First-principles data

## reaction Ru(tmm)* + O* → Ru* + CH2C(CH2)CH2O* on Ru(0001), tmm: trimethylenemethane
r²SCAN+rVV10//rev-vdW-DF2 results
remark: the same calculation in rev-vdW-DF2 missed its lab check; the saddle is only one stage's, and another may be higher; a much lower path may exist; DFT didn't follow the whole path
Ea relative to separately adsorbed reactants: 2.40 eV

## Ge(001)-2×1 with H termination outside the reaction site and one Sn substituted for the first atom's dimer partner, reaction Cl* + H* → HCl(g) (recombinative desorption) at neighbouring atoms of two dimers in one row (Ge-Cl and Ge-H), 2.56 nm² supercell
RPBE//r²SCAN+rVV10 results
remark: not checked against measurements
net reaction energy to the desorbed, separated products: 1.58 eV